Simulation summary

non-crystalline Ga-Zn oxide of metal composition Ga:Zn = 1:5, hydroxyl's H at an O vacancy holding two H (charge +2)
functional: HSE06 on r2SCAN geometries
remark: such values missed their lab check, which had only other elements; a learned potential made the glass; some sites include a lasting rearrangement of the glass
²H nuclear quadrupole coupling constant C_Q (mean absolute value, 7 sites): 0.278 MHz
smallest ²H NMR quadrupolar coupling magnitude C_Q in a set of 7 sites: 0.202 MHz
²H nuclear quadrupole coupling constant C_Q (absolute value, maximum over 7 sites): 0.307 MHz
site-to-site variation in the absolute ²H quadrupole coupling constant C_Q (1σ, 7 sites): 0.037 MHz

non-crystalline In-Ga oxide of metal composition In:Ga = 1:5, H on metal at interstitial H (charge -1)
functional: r2SCAN
remark: such values missed their lab check, which had only other elements; a learned potential made the glass; some sites include a lasting rearrangement of the glass; most sites probably have a lower form
average absolute quadrupolar coupling constant C_Q of H-2, 9 sites bonded to 1 In and 1 Ga: 0.067 MHz

amorphous form of InGaZnO4, hydroxyl's H at interstitial H (charge +1)
functional: HSE06 on r2SCAN geometries
remark: such values missed their lab check, which had only other elements; a learned potential made the glass; some sites aren't minima in HSE06; some sites include a lasting rearrangement of the glass
²H C_Q magnitude (mean of the 12 sites on O bonded to 1 In and 2 Zn): 0.242 MHz